SCAN gives a 2D sheet of GeSb2Te4 (R3m) (layer number N = 1) (remark: doubtful) an electron affinity of 4.25 eV.
DFT-LDA gives the Al3In2As5(11-20) surface (R3m) (4.1 Å thick) an electron affinity of 3.79 eV.
HSE06@PBE predicts that the (11-20) surface of GaAlP2 (R3m) (7.8 Å film) has an electron affinity of 3.96 eV.
PBE+D3 gives a 2D sheet of Ga2SeS (P3m1) (number of layers: 3) (remark: doubtful) an electron affinity of 4.51 eV.
DFT (PBEsol) gives the (010) surface of monoclinic ZrO2 (P21/c) (7.8 Å film) (remark: doubtful: the cell's symmetry or starting geometry may have kept it from a lower structure) an electron affinity of 1.51 eV. As measured, ZrO2 (phase not stated) has an electron affinity of 2.07 eV.
DFT (PBEsol) gives the α-HGaO2(010) surface (6.0 Å thick) an electron affinity of 4.46 eV.
HSE06@PBE predicts that a 2D sheet of Mo2TeS3 has an electron affinity of 3.42 eV.
PBEsol0 gives the (10-10) surface of Cs3RbBr2I2 (R-3m) (7.4 Å film) an electron affinity of 1.30 eV.
PW91 predicts that the PbF2(001) surface (P212121) (12.1 Å thick) has an electron affinity of 2.19 eV.
HSE06@PBE predicts that the cubic LiI(001) surface (14.8 Å thick) has an electron affinity of 1.36 eV. Experimentally, LiI (Fm-3m) has an electron affinity of 1.4 eV.
DFT (PBEsol) predicts that the Ga2Sc3N5(100) surface (C2/m) (9.0 Å thick) has an electron affinity of 3.48 eV.
BLYP+D3 predicts that the In2SeS(100) surface (Pmn21) (8.2 Å thick) has an electron affinity of 4.02 eV.